Computed values

| crystal | symmetry | case | functional | remark | result |
|---|---|---|---|---|---|
| 2H-WS2 | P63/mmc | N on S's site next to interstitial H, 2H polytype, at the measured lattice, charge 0, C3v symmetry | r2SCAN meta-GGA | - | length of the defect's N-H bond 1.017 angstrom; total spin moment m$_{spin}$ 0 Bohr magnetons |
| β-Si3N4(0001) with 6.0 NH2 and 6.0 NH per nm² | - | surface N atom (bonded to 2 H and 2 Si; donating 2 H bonds to N; 1.4 Å below the adsorbate-free surface's top heavy atom) beside the adsorbed product of the step N-WCl4* + N2H4 → N-WCl3(NHNH2)* + HCl (earlier: WCl5 binds at N-H and loses Cl as HCl), coverage 0.67 per nm² | r2SCAN+rVV10 | the product may have lower forms | r(N-H) 1.05 angstrom; shortest N–Si bond 1.81 angstrom; length of the longest nitrogen–silicon bond 1.82 angstrom; d$_{min}$(H···N) as H-bond donor 1.76 angstrom |
| OH/H-terminated Si(100)-(2×1) (one of each per dimer, all OH on the same side of the dimer row) | - | N atom (in a molecule with no bond to the surface; bonded to 2 H and C; accepting an H bond from O, donating an H bond to O) of intact adsorbed BuNH2, at a coverage of 0.85/nm² | r2SCAN+rVV10 | the surface is metastable, as it has a lower form | r(N-H) 1.02 angstrom; r(N-C) 1.47 angstrom; H-to-acceptor distance in the hydrogen bond received from oxygen 1.59 angstrom; H···O distance of the donated hydrogen bond 2.03 angstrom; height h above the top non-H atom of the adsorbate-free slab 0.7 angstrom |
| (101)-oriented α-cristobalite SiO$_2$ with a single-silanol surface concentration of 4.9 × 10¹⁴ cm⁻² | - | N atom (in a molecule with no bond to the surface; bonded to 2 H and N; accepting an H bond from O) of intact adsorbed tBuNHNH2, at a coverage of 0.61/nm² | r2SCAN+rVV10 | - | r(N-H) 1.02 angstrom; r(N-N) 1.43 angstrom; H-to-acceptor distance in the hydrogen bond received from oxygen 1.74 angstrom; height h above the top non-H atom of the adsorbate-free slab 1.2 angstrom |
| Ta$_2$O$_5$ (amorphous, 4.7 surface OH per nm²) | - | N atom (in C4H14N2OZr; bonded to H, 2 C and Zr; donating an H bond to O) of the adsorbed product of the step O-Zr(NMe2)3* + H2O → O-Zr(NMe2)2(OH)* + HNMe2 (earlier: Zr(NMe2)4 binds at O-H and loses NMe2 as HNMe2), at a coverage of 0.79/nm² | r2SCAN+rVV10 | one small patch, and a learned potential made the glass; the surface is metastable, as it has a lower form; one NMe2 had taken a further hydrogen beforehand, which the equation doesn't show; the product may have lower forms | r(N-H) 1.03 angstrom; r(N-C) 1.48 angstrom; r(N-Zr) 2.35 angstrom; H···O distance of the donated hydrogen bond 2.00 angstrom; height h above the top non-H atom of the adsorbate-free slab 0.4 angstrom |